{"compound": "tetragonal yttrium digermanate (001)", "system": "outermost layer a half-occupied layer of Y2Ge2O2, subsurface O", "method": "r²SCAN", "specific surface energy [J/m²]": 1.18}